Simulation summary

Within GGA-PBEsol, the band of the Si-O stretch of O bonded to Hf and Si (one mode per cell) at the reacting site after the step Hf-O-H* + Ti(OMe)4 → Hf-O-Ti(OMe)3* + MeOH (earlier: HfCl4 binds at O-H and loses Cl as HCl, then H2O replaces the grafted group's Cl with OH, releasing HCl (three times)) on (101) surface of α-cristobalite SiO2 with 4.9 Q³ silanols/nm² (1.6 nm² cell) (remark: such values missed their lab check in r2SCAN+rVV10; the product may have lower forms) is found to have a wave number (harmonic) of 1032 1/cm.